{"compound": "Cu4OI2", "space_group": "P-1, #2", "method": "r²SCAN+rVV10", "net spin moment [Bohr magnetons per atom]": 0.00}
{"compound": "SnAg2SrO4", "space_group": "P2/c, #13", "method": "DFT (r2SCAN)", "net spin moment [Bohr magnetons per atom]": 0.00}
{"compound": "Bi2GeS5", "space_group": "P-1, #2", "method": "r²SCAN+rVV10", "net spin moment [Bohr magnetons per atom]": 0.00}
{"compound": "Ga2Sc3", "space_group": "I4/mmm, #139", "method": "DFT (r2SCAN)", "remark": "the magnetic order is undecided", "net spin moment [Bohr magnetons per atom]": 0.30}
{"compound": "IrSc2O5", "space_group": "P1, #1", "method": "DFT (r2SCAN)", "net spin moment [Bohr magnetons per atom]": 0.00}
{"compound": "AuYF6", "space_group": "P42/m, #84", "method": "DFT (r2SCAN)", "net spin moment [Bohr magnetons per atom]": 0.00}
{"compound": "ZnHfSr2", "space_group": "I4/mmm, #139", "method": "DFT (r2SCAN)", "net spin moment [Bohr magnetons per atom]": 0.00}
{"compound": "IrSe2", "space_group": "P-3m1", "method": "r²SCAN+rVV10", "net spin moment [Bohr magnetons per atom]": 0.00}